Computed values

According to GGA-PBEsol, a 2D slab of Ge₂Si₁₀H₃ has a lattice constant a of 6.666 Å and a height between the outermost atoms of 13.42 Å.
At the r2SCAN-L level, a Cd_Ga center in cubic Ca₃GaO in #221 (site fraction 1/8) shows a density of states within about 0.4 eV of the Fermi level of 0.540 states/eV per atom.
According to HSE, a (001)-oriented surface of orthorhombic LaAu in #62 (thickness t = 5.9 Å) (remark: doubtful: it includes the strain energy of another functional's geometry) has a surface energy of 1.0 J/m2.
According to r²SCAN, RuPt2CuAl8 in P422 has a density of states within about 0.4 eV of the Fermi level of 0.398 states/eV per atom.
At the GGA-PBEsol level, the (0001) surface of Ag2ZrCl6 in R-3 (5.8 Å film) shows an ionization potential of 6.8 eV.
According to HSE, orthorhombic MgGeSbAs in #24 has a density of 4.389 g/cm³, a mean distance to the nearest neighbour of 2.552 Å, a lattice constant a of 6.106 Å, a lattice constant b of 6.246 Å, a lattice constant c of 11.65 Å and a mean distance from As to its 4 nearest neighbours of 2.559 Å.
According to MACE-MPA-0 (machine-learned potential), hexagonal Ca₂Cu₂AsSb in #187 has an elastic constant C44 of 34.95 GPa, a Poisson's ratio (Hill average) of 0.247, a longitudinal speed of sound in a polycrystal of 4.494 km/s, a transverse speed of sound in a polycrystal of 2.607 km/s and an elastic Debye temperature of 307.1 K.
According to r2SCAN+SOC, a neutral Nᵢ center in orthorhombic Mo₄Pt₃Ag in #35 (32 atoms per supercell, pure elements as reference) (remark: doubtful: it includes the strain energy of another functional's geometry) has a formation energy of 0.1 eV.
At the r2SCAN+D4+SOC level, tetragonal LaAuZn₂In in #119 (remark: doubtful: it includes the strain energy of another functional's geometry) shows a formation energy of -0.5 eV/atom.
At the BLYP level, a neutral Ta_W center (site 1 of 2) in trigonal TaNb₃W₂C₃ in #156 (36-atom supercell) shows a density of states within about 0.4 eV of the Fermi level of 0.411 states/eV per atom.
At the MACE-MPA-0 (machine-learned potential) level, tetragonal BaSr₂PbO₅ in #111 shows a bulk modulus of 71 GPa.
According to HSE, monoclinic Ga₄AlAsSb₄ in #8 has a shortest distance between two atoms of 2.480 Å.
According to GGA-PBEsol, the (010) surface of Cd4SSe3 in C2/m (5.9 Å film) has a surface energy of 0.7 J/m2.
According to GGA-PBEsol, a vanadium dopant on a Cr site in tetragonal NbCrPt₆ in #123 (site fraction 1/4) has a density of states within about 0.4 eV of the Fermi level of 0.797 states/eV per atom, a spin polarisation near the Fermi level of 55.22 %, a net spin moment of the cell of 12.47 μB and a largest spin moment on one atom of 3.324 μB.
At the AM05 level, the (10-10) surface of MgHfSn2 in R-3m (8.6 Å film) shows a calculated band gap of 0.0 eV.
According to r2SCAN+rVV10, triclinic BaWN₃ in #1 has a calculated widest gap near the Fermi level of 1.152 eV and a calculated gap between filled and empty levels of 1.152 eV.
At the HSE level, monoclinic Y₃Sc₅N₈ in #10 shows a calculated widest gap near the Fermi level of 0.940 eV and a calculated gap between filled and empty levels of 0.940 eV.
According to SevenNet-l3i5+D3(BJ) (machine-learned potential), SmNbO4 in C2/c has a formation energy of -3.1 eV/atom.
At the r²SCAN level, a (112̄0)-oriented surface of trigonal LaTiNi₂Ge₂ in #164 (thickness t = 4.1 Å) shows a surface energy of 1.6 J/m2.
According to r²SCAN, a Si_Ga center (site 1 of 3) in orthorhombic In₃Ga₃As₂Sb₄ in #25 (site fraction 1/6) has a calculated gap between filled and empty levels of 0.000 eV.
At the r²SCAN level, a Sn_Si center (5-fold site) in tetragonal BaPdSi₃ in #107 (site fraction 1/15) shows a substitution energy of -0.1 eV.
At the HSE level, a (112̄0)-oriented surface of rhombohedral InNiO₃ in #161 (thickness t = 10.4 Å) shows a calculated band gap of 0.7 eV.
According to MS-PBEl, trigonal Ni₂ZnAl₂ in #164 has a density of states within about 0.2 eV of the Fermi level of 0.414 states/eV per atom.
At the GGA-PBEsol level, orthorhombic LaZnAl in #44 shows a calculated band gap of 0.0 eV.